Simulation summary

Crystal & Space group & Functional & Plasma frequency [eV] & Rms Fermi velocity [×10⁵ m/s] & Resistivity times mean free path [×10⁻¹⁶ Ω m²] & Lowest plasma frequency [eV] & Highest plasma frequency [eV] & Resistivity times mean free path along best axis [×10⁻¹⁶ Ω m²] \\
\hline
NdCo4B4 & P42/n & r²SCAN & 1.53 & 1.48 & 33.5 & 1.25 & 1.98 & 23.2 \\